DFT results

FePd3Cu [Cmcm], (100) surface, 7.8 Å film by LDA => magnetic moment 0.82 μB per atom
Co<sub>3</sub>NiRu [Cmcm] by PBEsol => magnetic moment 0.88 μB per atom
(100) HfNbTi$_2$O$_8$ surface [Cmmm], 9.9 Å film by PBEsol => magnetic moment 0.07 μB per atom
O<sub>2</sub>Pr<sub>2</sub>S [P-3m1], (11-20) facet, 3.9 Å thick layer by PBEsol => magnetic moment 0.80 μB per atom
Fe<sub>3</sub>Sn [Pm-3m], (111) facet, 4.3 Å thick layer by PBEsol+SOC => magnetic moment 1.80 μB per atom
CrSi<sub>2</sub> [Fddd], (010) facet, 9.5 Å thick layer by HSE06 (remark: doubtful) => magnetic moment 0.27 μB per atom
IrMnP<sub>2</sub>Sr [I-4m2], (100) facet, 7.9 Å thick layer by PBEsol => magnetic moment 0.45 μB per atom
HfMn<sub>3</sub>NbTi [I4/mmm] by revTPSS => magnetic moment 0.23 μB per atom
Co<sub>4</sub>Fe [I4/m] by TASK => magnetic moment 2.15 μB per atom; vs observed: Fe0.2Co0.8 (alloy): saturation moment per atom 1.95 μB
D019 AlNi<sub>3</sub>, (0001) facet, 8.1 Å thick layer by HSE06 (remark: doubtful: the cells may be in different spin or electronic states, so their differences needn't come from the stated change) => magnetic moment 0.40 μB per atom
Mn2CuAs2O8 [P-1], (001) surface, 18.5 Å film by HSE06 => magnetic moment 0.85 μB per atom
MnSn [P6/mmm], (10-11) facet, 4.2 Å thick layer by HSE06 => magnetic moment 2.00 μB per atom